Calculations on a surface Ni atom (bonded to 6 Al and 3 Ni, and to Cl of the adsorbate; 0.2 Å below the adsorbate-free surface's top heavy atom) beside reacted SOCl2 (split into OS (on Al and Ni) and 2 × Cl (on Al and Ni)) on pristine NiAl (110) facet (coverage 1.08 per nm²) with RPBE ΔSCF on r²SCAN+rVV10 geometries (remark: its lab check passed, but had no case like this; other products may be lower) yield a Ni 2p3/2 core-level binding energy relative to E_F (calibrated against one experimental peak) of 852.47 eV and a Ni 2p3/2 binding energy shift relative to the substrate peak of -0.41 eV.

With RPBE ΔSCF on r²SCAN+rVV10 geometries, we obtain for a surface Ni atom (bonded to 4 Si, and to Ge of the adsorbate; 0.1 Å above the adsorbate-free surface's top heavy atom) beside reacted GeCl4 (split into Cl3Ge (on Ni and Si) and Cl (on Si)) on clean (010)-oriented NiSi surface (Pnma convention, b shorter than a and c) (coverage 0.89 per nm²) (remark: its lab check passed, but had no case like this; the thin slab distorts; the surface is metastable, as it has a lower form; its calibration, in a metal, may not carry over; other products may be lower) a Ni 2p3/2 core-level binding energy relative to E_F (calibrated against one experimental peak) of 853.34 eV.